We ran r2SCAN on HSE06 geometries on Ti on Hf's site next to a vacancy of O in HfO2 (space group Pca21) (charge -2, spin 1, on the O site with 4 Hf at a mean 2.18 Å, about C1 symmetry, nucleus: Hf with 6 O at 2.03 to 2.23 Å, 3.72 Å from the atom with the most spin) (remark: the electron may be partly the host's own) and found that its atomic spin population (Voronoi partitioning) is 0.025 electrons.